r2SCAN meta-GGA predicts that Sc on Cu's site in CuAl2 (I4/mcm) has a local magnetic moment on Sc of 0 μ_B, an Ω_rel of 18.7 Å³, a nearest Sc–Cu separation of 2.55 Å and a nearest Sc–Al separation of 2.63 Å.